First-principles data

Formula & Symmetry & Case & Method & Result & measured \\
\hline
tetragonal yttrium orthoniobate & - & under biaxial strain of +0.8% in the (001) plane & HSE06 & calculated band gap 5.43 eV & unstrained YNbO4 (C2/c): optical gap = 4.1 eV (absorbance spectrum) \\
GaInSSe$_{2}$ & Cc, monoclinic & under biaxial strain of -1.5% in the (010) plane & PET-MAD-S 1.6 (machine-learned potential) & mean atomic volume 25.8 Å³ per atom & - \\
TiSeTe & P6$_{3}$mc, hexagonal & - & optB88-vdW & electronic density of states near the Fermi level (within about 0.2 eV) 0.446 states/eV per atom & - \\
Al2NP & R3m & at 10 GPa & r²SCAN & calculated band gap 0.00 eV & - \\